Simulation summary

According to r2SCAN, HgAl2S4 [P-42m, #111] has a formation energy of -0.99 eV/atom.